DFT results

Na2CO3 (P63/mmc), (10-12) surface / r2SCAN+rVV10 (remark: perhaps lowered by a distortion) / surface energy: 0.5 J/m2
tetragonal Co8Ga (I4/mmm, #139) / r²SCAN / formation energy: 0.0 eV/atom